gas-phase dissociation BH2(OMe) → BH2 + OCH3 by ωB97M-V//ωB97X-D3(BJ) (remark: not checked against measurements) => BDE(0 K) 6.01 eV
splitting of a free GeCl<sub>2</sub>(NH<sub>2</sub>)<sub>2</sub> molecule into neutral GeCl(NH<sub>2</sub>)<sub>2</sub> and Cl fragments by r2SCAN-D4//ωB97X-D3(BJ) (remark: not checked against measurements) => BDE(0 K) 4.01 eV
the gas-phase dissociation InMe(PH3) → InMe + PH3 by B2GP-PLYP-D3(BJ)//ωB97X-D3(BJ) (remark: not checked against measurements) => BDE(0 K) 0.18 eV
splitting of a free GeF(OH) molecule into neutral Ge(OH) and F fragments by r2SCAN-D4//ωB97X-D3(BJ) (remark: not checked against measurements) => BDE(0 K) 5.66 eV
splitting of a free SbOF<sub>2</sub> molecule into neutral SbOF and F fragments by r2SCAN-D4//ωB97X-D3(BJ) (remark: not checked against measurements) => BDE(0 K) 3.13 eV
removal of CO from gaseous IrH(CO)<sub>2</sub> to leave IrH(CO) by CCSD(T)//ωB97X-D3(BJ) (remark: not checked against measurements) => BDE(0 K) 1.96 eV
dissociation of gaseous RhCl2(NH2) into RhCl2 and NH2 by CCSD(T)//ωB97X-D3(BJ) (remark: not checked against measurements; some of this molecule's thresholds have a large triples correction; a ground state's spin is unsure) => BDE(0 K) 2.32 eV
vapor-phase Ti(NH<sub>2</sub>) splitting into one titanium atom and NH<sub>2</sub> by ωB97M-V//ωB97X-D3(BJ) (remark: not checked against measurements; a ground state's spin is unsure) => BDE(0 K) 3.27 eV
gas-phase dissociation HMe-amd → CH3NHC(CH3)NCH2 + H, parent molecule: N,N'-dimethylacetamidine by PBE0-D3(BJ)//ωB97X-D3(BJ) (remark: not checked against measurements) => BDE(0 K) 3.47 eV
removal of PF<sub>3</sub> from gaseous Rh(PF<sub>3</sub>)<sub>4</sub> to leave Rh(PF<sub>3</sub>)<sub>3</sub> by ωB97M-V//ωB97X-D3(BJ) (remark: not checked against measurements) => BDE(0 K) 1.22 eV
gas-phase dissociation Si(vinyl)2 → Si(vinyl) + C2H3 by B2GP-PLYP-D3(BJ)//ωB97X-D3(BJ) (remark: not checked against measurements) => BDE(0 K) 3.66 eV
removal of NH<sub>2</sub> from gaseous MgH(NH<sub>2</sub>) to leave MgH by PBE0-D3(BJ)//ωB97X-D3(BJ) (remark: not checked against measurements) => BDE(0 K) 3.40 eV